Simulation summary

Q: What does r2SCAN+rVV10 give for the band of the Si-H stretch of SiH bonded to two Cl and Ge (one mode per cell) at the reacting site after the step SiH2Cl2(g) → SiHCl2* + H* (at the two atoms of one dimer (bare Si and bare Ge)) on clean Si(001)-(2×1) surface (2.4 nm² surface cell) (remark: not checked against measurements; the product may have lower forms)?
A: The infrared intensity (per cell, field normal to the surface) is 0.4 km/mol.

Task: estimate the DFT-PBEsol result for the band of the bend of OH bonded to Si (mixed with the Si-O stretch of OH bonded to Si; motion of the slab's own bonds; 2 modes per cell) at the reacting site before the step O-H* + SiMe2(NMe2)2 → O-SiMe2(NMe2)* + HNMe2 on (101)-oriented alpha-cristobalite SiO₂ with 4.9 Q3 Si-OH surface sites per nm² (1.6 nm² surface cell) (remark: not checked against measurements; rough, from few k-points).
Answer: infrared intensity (per cell, summed over both in-plane directions) 230 km/mol

Q: What does rev-vdW-DF2 give for the band of the rock of CH2 bonded to C and Ir (mixed with the skeletal bend at C bonded to three C and Ru; twist of CH2 bonded to C and Ir; one mode per cell) at the reacting site after the step Ru(EtCp)2 → C14H17Ru* + H* (Ru(EtCp)2 dissociates at a C-H bond of an ethyl's CH3) on clean (111) surface of iridium (1.0 nm² surface cell) (remark: not checked against measurements; the product may have lower forms)?
A: The infrared intensity (per cell, field normal to the surface) is 0.0 km/mol.

Q: What does DFT-PBEsol give for the band of the symmetric Si-Cl stretch of Cl bonded to Si (mixed with the Si-Si stretch of Si bonded to three Cl and Si; the highest in wavenumber of 3 such; one mode per cell) at the reacting site after the step O-H* + Si2Cl6 → O-Si(SiCl3)Cl2* + HCl (SiCl3 = trichlorosilyl) on amorphous InGaZnO₄ surface with 6.9 OH groups per nm² (1.2 nm² surface cell) (remark: not checked against measurements; one small patch, and a learned potential made the glass; the product may have lower forms; rough, from few k-points)?
A: The infrared intensity (per cell, summed over both in-plane directions) is 51 km/mol.

Q: What does DFT-PBEsol give for the band of the wag of NH2 bonded to Si (the higher in wavenumber of 2 such; one mode per cell) at the reacting site after the step N-H* + HfCl4 → N-HfCl3* + HCl on (101̄0)-oriented β-Si₃N₄ with 4.5 NH₂ and 4.5 NH surface species per nm² (1.3 nm² surface cell) (remark: not checked against measurements; the product may have lower forms)?
A: The infrared intensity (per cell, field normal to the surface) is 35 km/mol.

Task: estimate the DFT-PBEsol result for the band of the N-H stretch of weakly hydrogen-bonded NH bonded to three Al (2 modes per cell) at the reacting site before the step O-H* + MoO2Cl2 → O-MoO2Cl* + HCl on AlN(101̄0) slab with a single H adsorbed on every top-layer N and a single OH on every top-layer Al (0.9 nm² surface cell) (remark: not checked against measurements; rough, from few k-points).
Answer: infrared intensity (per cell, summed over both in-plane directions) 310 km/mol